crystal	symmetry	system	method	remark	result
Bi6SeO12 (11-20) surface	R-3	-	band alignment in G0W0 (on r2SCAN's bands)	-	G0W0 ionization potential of the most stable surface 5.68 eV; G0W0 electron affinity 2.46 eV
ordered In1.5Al0.5O3 (1 1 1) surface	Ia-3	-	G0W0@r2SCAN, with the vacuum from r2SCAN	-	G0W0 ionization potential of the most stable surface 7.93 eV; G0W0 electron affinity of the most stable surface 4.36 eV
BaBe(AsO4)F (0 1 0) surface	Cc	-	band alignment in G0W0 (on r2SCAN's bands)	-	G0W0 ionization potential of the most stable surface 9.60 eV; G0W0 electron affinity of the most stable surface 1.54 eV
β-Sr2SiO4 (0 0 1) surface	P21/c	-	band alignment in G0W0 (on r2SCAN's bands)	about 1.3 eV more on a face of like energy	G0W0 ionization potential of the most stable surface 6.19 eV; G0W0 electron affinity -1.40 eV
ZrSi2O6 (1 1 0) surface	C2/c	-	band alignment in G0W0 (on r2SCAN's bands)	about 1.4 eV more on a face of like energy	G0W0 ionization potential of the most stable surface 9.22 eV; G0W0 electron affinity of the most stable surface 0.93 eV
AlGeSe (0001) surface	R-3m	-	band alignment in G0W0 (on r2SCAN's bands)	-	G0W0 ionization potential of the most stable surface 5.18 eV
Cs2PrF5 (1 0 1) surface	Pnma	-	band alignment in G0W0 (on r2SCAN's bands)	4f levels left out	G0W0 ionization potential of the most stable surface 9.41 eV; G0W0 electron affinity of the most stable surface -1.07 eV
RaAl2O4 (0001) surface	P6322	-	band alignment in G0W0 (on r2SCAN's bands)	from the mean of two faces 1.3 eV apart	G0W0 ionization potential of the most stable surface 7.51 eV; G0W0 electron affinity 1.02 eV
Ho(TeO3)Cl	Pnma	(010) surface	band alignment in G0W0 (on r2SCAN's bands)	4f levels left out	G0W0 ionization potential of the most stable surface 8.88 eV; G0W0 electron affinity of the most stable surface 2.65 eV
ZnInAsSe	R3m	(11-20) surface	band alignment in G0W0 (on r2SCAN's bands)	-	G0W0 ionization potential of the most stable surface 5.83 eV; G0W0 electron affinity 4.67 eV
Tl4As2S5 (0 1 0) surface	Cm	-	band alignment in G0W0 (on r2SCAN's bands)	a learned potential puts a cut that couldn't be used 0.09 J/m² lower	G0W0 ionization potential of the most stable surface 5.80 eV; G0W0 electron affinity of the most stable surface 3.98 eV
NaSc(SO4)2 (0 0 1) surface	C2/m	-	band alignment in G0W0 (on r2SCAN's bands)	-	G0W0 ionization potential of the most stable surface 8.46 eV; G0W0 electron affinity 0.29 eV